Calculated properties

Crystal	Space group	Theory	E_form [eV per atom]
InCl2F	Immm	r²SCAN+rVV10	-1.92
ScAuSi	P63mc	r²SCAN	-0.80